Ca2CrRe2O12 (space group C2/c) was studied in r2SCAN meta-GGA, where its ρ equals 4.88 g/cm³, its energy relative to competing phases equals 35 meV per atom and its cohesive energy equals 5.60 eV/atom.

La2Bi3Te (space group P4mm) was studied in r2SCAN+rVV10, where its ρ equals 8.73 g/cm³, its energy relative to competing phases equals 83 meV per atom, its cohesive energy equals 4.15 eV/atom and its electronic density of states at the Fermi level N(EF) equals 0.60 per eV per atom.

InO(NO3) (space group I-4) was studied in r2SCAN+rVV10, where its ρ equals 4.16 g/cm³, its energy relative to competing phases equals 47 meV per atom and its cohesive energy equals 4.04 eV/atom.

beryllium carbonate (space group R-3c) was studied in r2SCAN meta-GGA, where its ρ equals 3.21 g/cm³, its energy relative to competing phases equals 272 meV per atom and its cohesive energy equals 5.78 eV/atom.